Computed values

Q: What does HISS give for Sb<sub>4</sub>Sc<sub>5</sub>Se (I4/m)?
A: The N(E) within ~0.4 eV of E<sub>F</sub> is 0.231 states/eV per atom.